| crystal | symmetry | method | bulk modulus [GPa] | experimental value |
|---|---|---|---|---|
| rhombohedral Sb₂RuFeO₆ | R3, No. 146 | PET-OMat-S (machine-learned potential) | 49 | - |
| trigonal ScTaP₂ | P3m1, No. 156 | PET-MAD-S 1.6 (machine-learned potential) | 129 | - |
| orthorhombic Fe₄Co₃Ni | Pmm2, No. 25 | SevenNet-l3i5 (machine-learned potential) | 114 | - |
| tetragonal Ga₃As₂Sb | I-4m2, No. 119 | DFT-PBEsol | 59 | - |
| monoclinic CaCdSi₂O₆ | C2/c, No. 15 | DFT-PBEsol | 96 | - |
| cubic AlSb | F-43m, No. 216 | DFT-PBE | 50 | bulk modulus 58.2 GPa (zincblende) |
| CsCl-type LiAg | - | DFT-PBE | 42 | - |
| monoclinic PbGe₄Si₇ | Cm, No. 8 | DFT-r2SCAN | 79 | - |